hybrid DFT (HSE06) gives Se on As's site next to a vacancy of Ga in zinc-blende GaAs in F-43m (charge 0, spin 1, about Cs symmetry, nucleus: As with 3 Ga at 2.44 to 2.46 Å, with the most spin, mean of 2 alike) (remark: the ground state is unsure; the isotropic part lacks core polarization; in a test radical the isotropic part was over 25% off the all-electron value) an isotropic ⁷⁵As hyperfine coupling a of 186 MHz and an axial ⁷⁵As hyperfine coupling b (A∥ = a + 2b) of 76.3 MHz.